Ga8Te3Se5 in Cm, No. 8 was studied in PBEsol+D3, where its CBM effective mass equals 0.11 m_0.
Within r²SCAN, a Cu5Mg(10-10) slab in R32, No. 155 (film thickness 3.9 Å) is found to have a surface formation energy of 1.54 J m⁻².
A neutral O interstitial in Mg6RhAg2 in P-3m1 (36-atom cell) was studied in r2SCAN+D3(BJ), where its average DOS within approximately ±0.4 eV of the Fermi level equals 0.334 states/eV per atom.
Li2CdSiS4 in I-4 was studied in GGA-PBEsol, where its incompressibility equals 43 GPa.
TaTeSe3 in Ama2 was studied in MACE-MPA-0 (machine-learned potential), where its Hill-averaged shear modulus GH equals 23.47 GPa, its Hill Young's modulus EH equals 56.08 GPa, its maximum phonon frequency at Γ (simulation cell) equals 201.9 cm-1, its mixing energy relative to TaTe4 and TaSe4 in the P4/mcc structure equals 3.922 meV per atom, its νH equals 0.195 and its aggregate compressional wave velocity VP equals 2.918 km/s.
Within PET-OMAD-S+D3(BJ) (machine-learned potential), a 2D sheet of AlInS2Se in Cmc21, No. 36 (1L) is found to have a cleavage energy of 0.48 J m⁻².
Within r²SCAN, a BaPo(110) slab in Fm-3m, No. 225 (film thickness 10.0 Å) is found to have a conduction band minimum below the vacuum level of 2.30 eV.
Within PET-OMat-S (machine-learned potential), a CoRuTi2Si2(010) slab in Pmn21, No. 31 (film thickness 12.2 Å) is found to have a surface formation energy of 2.53 J m⁻².